Computed values

Within HSE, the (Ge<sub>Si</sub>–S<sub>Si</sub>) defect complex in Si (net spin 1 μB at charge +1 and 0 μB at charge 0) is found to have a (1+/0) thermodynamic transition level above the valence band edge of 0.96 eV and a (1+/0) thermodynamic transition level below the conduction band edge of 0.18 eV. Within HSE, Ni<sub>i</sub> in MgAl<sub>2</sub>O<sub>4</sub> spinel (remark: a lower state may be missing; less sure for a partly filled d or f shell; a charge may not be stable; the host's gap may be too narrow; this method missed its lab check) is found to have a (0/2-) thermodynamic transition level above the valence band edge of 7.09 eV and a (0/2-) thermodynamic transition level below the conduction band edge of 0.09 eV.